crystal	symmetry	theory	highest long-lived on-site d-electron moment in the paramagnetic (PM) phase [Bohr magnetons]	maximum short-time (τ = 0) d-shell moment [Bohr magnetons]
cupric hexafluorosilicate	P-1	PBEsol+DMFT	0.972	0.986
NaZr2VF11	C2/m	PBEsol+DMFT	2.966	3.005